First-principles data

PdGeSe4 (space group P-1), As substituting for Ge, 1 in 6 by HSE06+D3(BJ) → N(E) within ~0.4 eV of EF 0.211 states/eV per atom
In3 La9 N2 (space group P-3m1), point defect C_N, on 1 of 4 sublattice sites by DFT-PBEsol → substitutional energy 2.52 eV
BaZrO3 (space group I4/mcm), Ti substituting for Ba, 1 in 6 by DFT-HSE06 → substitutional energy 2.78 eV
Ta3GaC2 (space group P63/mmc) by DFT-HSE06 → N(E) within ~0.4 eV of EF 0.148 states/eV per atom
Fe1 Pd1 Si2 Y1(100) surface (space group I-4m2), film thickness 9.9 Å by DFT-r2SCAN (remark: doubtful) → vacuum work function 4.15 eV
monoclinic AlNbO4(001) surface (space group C2/m), film thickness 18.5 Å by DFT-PBEsol → E_vac − E_CBM 3.65 eV
Mo1 Nb1 Te8 V2 (space group Pmm2), point defect H_i^{×}, 24-atom simulation cell by PBEsol+DMFT → largest long-lived d-shell local moment in the paramagnetic state 0.823 μ_B, instantaneous d-shell moment (maximum over sites) 2.034 μ_B
Ge2Si2C (space group Imm2), Al substituting for Si (site 1 of 4), 1 in 20 by optPBE-vdW → N(E) within ~0.4 eV of EF 0.116 states/eV per atom
MgAg3, (0001) film, about 7 Å thick, with Zn for the outermost Ag by HISS → vacuum work function 4.28 eV
ScTi2Co3 (space group P4/mmm), (101) surface, 11.3 Å film by r2SCAN+rVV10 (remark: doubtful) → N(E) within ~0.2 eV of EF 0.526 states/eV per atom, spin polarization near the Fermi level 41.59 %, largest atomic spin magnetic moment 1.458 μ_B
MgPb3SnS5 (space group R3m) by BLYP → electron band mass 0.28 m_e
Ir1 Ni2 Zn3 Zr3 (space group P-62m), point defect Mn_Ni, on 1 of 6 sublattice sites by r2SCAN+rVV10 → N(E) within ~0.4 eV of EF 0.700 states/eV per atom
Ca2ZnNSb (space group P4/mmm) by DFT-PBEsol → V/N 19.6 Å³ per atom
Ga5 In1 P1 Sb5 (space group P3m1), point defect Va_Ga^{×} (site 5 of 5), 36-atom simulation cell by r2SCAN+rVV10 (remark: doubtful: the moment doesn't fit the electron count, so bands are partly filled on this k-mesh) → net spin magnetization integrated over the cell 0.758 μ_B, largest atomic spin magnetic moment 0.095 μ_B
Ba2 Ca3 Sr2 (space group R-3m), point defect Hf_Ca (next to 3 Ba, 1 Ca and 4 Sr), on 1 of 12 sublattice sites by DFT-r2SCAN → a-axis length 6.597 Å, unit-cell edge length c 28.18 Å, average nearest-neighbor distance at the 8-coordinate dopant site 3.749 Å, relative variation of the volume per atom -3.429 %
S2 Sc3 (space group R-3c) by SevenNet-0 (machine-learned potential) → V/N 20.3 Å³ per atom